First-principles data

| crystal | space group | case | functional | remark | result |
|---|---|---|---|---|---|
| Al2Sc5O2 | No. 74 | - | phonons alone in r2SCAN, at 300 K | - | mean free path of electrons at 300 K in r2SCAN, with any correction for spin-orbit coupling 3.4 nm; phonon-limited resistivity at 300 K in r2SCAN, with any correction for spin-orbit coupling 114.79 μΩ cm |
| Ru2PrGe2 | No. 139 | - | r2SCAN+rVV10, from the Fermi surface | - | mean plasma frequency 4.52 eV |
| Ti3GeO8 | C222 | (111) surface | r2SCAN meta-GGA | - | surface energy 0.83 J/m2 |
| Hg2ZnS3 | Cmc21 | (110) surface | r2SCAN meta-GGA | - | surface energy 0.28 J/m2 |
| CdLu2Se4 | No. 227 | - | perturbation theory (r2SCAN) | - | electronic permittivity, as AMSET was given it 6.5 |
| ZnCuAgSiTe4 | No. 82 | temperature: 300 | r2SCAN meta-GGA | - | lattice thermal conductivity in its best direction at 300 K by the Boltzmann equation in r2SCAN 3.41 W/(m K); mean lattice thermal conductivity with one isotope of each element at 300 K by the Boltzmann equation in r2SCAN 3.28 W/(m K); share of the heat-carrying phonons' scattering that is by four-phonon collisions at 300 K by the Boltzmann equation in r2SCAN 16.5 %; free path beyond which half of the heat is carried at 300 K by the Boltzmann equation in r2SCAN 99.9 nm; lattice thermal conductivity along a at 300 K by the Boltzmann equation in r2SCAN 3.41 W/(m K); lattice thermal conductivity along b at 300 K by the Boltzmann equation in r2SCAN 3.41 W/(m K) |
| Pd5Mg2Y | No. 139 | (116) surface plane | r2SCAN meta-GGA | - | surface energy 1.43 J/m2 |
| Au2Mg3Tm | No. 189 | - | r2SCAN, for the best-conducting or the mean polarisation | - | energy of the lowest plasmon for the best-conducting or the mean polarisation 10.42 eV |
| Ti6TaRh5 | Pmmm | no spin | r2SCAN meta-GGA | - | density 8.98 g/cm³; cohesive energy 5.95 eV/atom; states at Fermi level 0.967 per eV per atom |
| Hf2CoIn | C2/m | - | r2SCAN meta-GGA | - | formation energy -0.30 eV/atom |
| HfY2O5 | No. 62 | - | r2SCAN meta-GGA | - | volume 11.7 Å³/atom |
| La4As3S | No. 65 | - | r2SCAN meta-GGA | - | volume 28.7 Å³/atom |
| Zn2GeS4 | No. 82 | temperature: 300 | r2SCAN meta-GGA | - | lattice thermal conductivity along c at 300 K by the Boltzmann equation in r2SCAN 10.38 W/(m K) |
| Bi2Pb3Se6 | No. 166 | scheme: MBD-FI, parts: layers | the tool for HSE06 with many-body dispersion | - | exfoliation energy in HSE06 without a dispersion term -3.3 meV/Å² |
| Na3SbO4 | P2/c | - | r2SCAN meta-GGA | - | shear modulus 51 GPa; Young's modulus 127 GPa |
| CoNi4H | R-3m | - | r2SCAN meta-GGA | - | volume 9.1 Å³/atom |
| ordered Cd0.125Zn0.875O | No. 156 | - | r2SCAN meta-GGA | - | lattice thermal conductivity in its best direction at 300 K by the Boltzmann equation in r2SCAN 16.34 W/(m K) |
| Bi3In3Y10 | No. 189 | - | r2SCAN+rVV10 | the magnetic order is undecided | net magnetic moment 0.07 μB/atom |
| Mn3Mg8O11 | No. 166 | - | Boltzmann equation in r2SCAN+U | without scattering by spins | ratio of the lattice thermal conductivity in r2SCAN+U at 300 K in the best direction to that in the worst 1.61; lattice thermal conductivity in r2SCAN+U at 300 K in the worst direction 8.77 W/(m K); mean lattice thermal conductivity at 300 K by the Boltzmann equation in r2SCAN+U 12.34 W/(m K) |
| BeZn3O4 | No. 121 | - | HSE06 hybrid DFT | - | calculated least direct gap 3.37 eV; density 5.38 g/cm³; energy above competing phases 50 meV/atom |
| YBaKB6O12 | No. 146 | - | r2SCAN meta-GGA | - | volume 12.5 Å³/atom |
| IrLa2O6 | No. 136 | - | r2SCAN with the gap of HSE06, with independent particles | - | film's extinction coefficient k at 248 nm 0.14; film's refractive index n at 248 nm 1.90 |
| RbPt4O8 | R-3m | - | HSE06 hybrid DFT | the magnetic order is undecided | net magnetic moment 0.08 μB/atom |
| Al2Cu3Pd4 | No. 139 | - | r2SCAN meta-GGA | - | calculated band gap 0.00 eV |
| Sn4Pd15Hf | No. 123 | - | r2SCAN+rVV10 | - | formation energy -0.61 eV/atom |
| Mo2Ca5N7 | No. 2 | - | r2SCAN meta-GGA | - | net magnetic moment 0.00 μB/atom |
| Ga4MnZnSe8 | No. 81 | - | r2SCAN+rVV10 | - | volume 24.1 Å³/atom |
| Zn2MoHf3 | No. 164 | - | r2SCAN meta-GGA | - | net magnetic moment 0.00 μB/atom |
| Pd4CsSb12 | No. 204 | (310) surface plane | r2SCAN meta-GGA | - | surface energy 0.46 J/m2 |
| Ti5N4 | No. 87 | (001) surface plane | r2SCAN meta-GGA | - | work function 2.92 eV |
| ULi4O5 | No. 87 | - | r2SCAN+U | - | shear modulus 55 GPa; Young's modulus 137 GPa |
| Zn2Ba2ClF7 | No. 11 | - | r2SCAN meta-GGA | - | formation energy -3.27 eV/atom |